Simulation summary

A surface Y atom (bonded to 5 O, and to C of the adsorbate; 1.3 Å below the adsorbate-free surface's top heavy atom) beside the adsorbed product of the step OH* + aniline → NHPh* + H2O on OH-terminated bixbyite Y₂O₃(111) with a bridging OH density of 3.1 nm⁻² (at a coverage of 0.52/nm²) was studied in PBEsol ΔSCF on r2SCAN+rVV10 geometries (remark: its lab check passed, but had no case like this; the product may have lower forms; less sure for a transition metal in a compound), where its Y 3d5/2 relative binding energy (substrate line set to zero) equals 0.14 eV.